Calculated properties

O vacancy with 2 added H atoms near the amorphous SiO₂/amorphous InGaZnO₄ interface, distance from interface 1 into the amorphous SiO₂: 5.6 Å by hybrid DFT (HSE06) (remark: one site in one model; one charge is only metastable; the passivant doesn't stay bonded at the defect; includes a wider rearrangement of the stack; an unsure charge correction; its depth differs with its charge; this method missed its lab check) => thermodynamic transition level ε(+4/+3) relative to the valence band maximum of amorphous InGaZnO₄ 4.51 eV